Simulation summary

## C8H7SbO2 in P21
r2SCAN meta-GGA results
mean electron mass: 2.01 electron masses

## C2H2N2O in No. 62
r2SCAN+D3(BJ) results
remark: doubtful
mean electron mass: 4.84 electron masses

## CuBi2F8 in No. 12
r2SCAN meta-GGA results
remark: doubtful
mean electron mass: 4.79 electron masses

## WSe2 in No. 187, under an applied pressure of 8 GPa
HSE06+D3 results
mean electron mass: 0.41 electron masses

## Ag2HgSiS4 in No. 31
WC results
mean electron mass: 0.15 electron masses

## NaAg3HfTe4 in P-43m
AK13 results
mean electron mass: 1.82 electron masses

## AgAlGeS4 in No. 82, uniaxial strain ∥ [001]: +1%
vdW-DF-C09 results
remark: doubtful
mean electron mass: 0.86 electron masses

## Y2Ga4AlInN8 in Amm2
LAK results
mean electron mass: 0.24 electron masses

## AgH2PO4 in Fdd2
r2SCAN meta-GGA results
mean electron mass: 0.49 electron masses

## MnNiTe2O8 in No. 164
DFT (PBEsol) results
remark: doubtful
mean electron mass: 4.14 electron masses

## Pb2CdSnTe4 in R-3m
r2SCAN meta-GGA results
mean electron mass: 0.13 electron masses

## CdZn3O4 in No. 115
r2SCAN meta-GGA results
mean electron mass: 0.13 electron masses

## C13H12N2O2 in No. 2, (001) in-plane biaxial strain of +2.4%, no out-of-plane cell relaxation
HSE06+D3 results
mean electron mass: 7.37 electron masses

## Cs2LiRhF6 in P-3m1, +2% uniaxial strain along [11-20], other dimensions held
DFT (PBEsol) results
remark: doubtful
mean electron mass: 7.23 electron masses

## Pb2ZrO2Se2 in No. 139, uniaxial strain ∥ [110]: +1%
r2SCAN meta-GGA results
mean electron mass: 0.30 electron masses

## Bi3SbO2S4 in Cm, at 4.5 GPa
DFT-LDA results
mean electron mass: 0.25 electron masses